compound  symmetry  system  theory  computed electronic band gap [eV]
orthorhombic Al2AsSb  #31  -4.5% uniaxial strain along [010], other dimensions held  hybrid DFT (HSE06)  1.43
Tl2Ga2SeTe3  Pma2  -  hybrid DFT (HSE06)  0.74